Calculations on a Zn atom (neighbours O at 1.92, 2.03 and 2.24 Å; H at 1.67 Å; nearest metal Zn at 2.88 Å; 1.67 Å from the defect) at an O vacancy holding one H (charge -1; as H on metal; the missing O was bonded to 2 In and 2 Zn; nearest metals In at 1.5 Å, In at 2.1 Å, Zn at 2.5 Å, Zn at 2.6 Å and Ga at 3.9 Å) in low-density a-InGaZnO₄ (ρ = 5.24 g/cm³) with LAK on r2SCAN geometries (remark: such values missed their lab check; a learned potential made the glass; metals trap two of the electrons, and in HSE06 such forms are almost never as stable as charge +1) yield a ⁶⁷Zn quadrupolar coupling constant C_Q of 24.7 MHz and a η (EFG) of 0.35.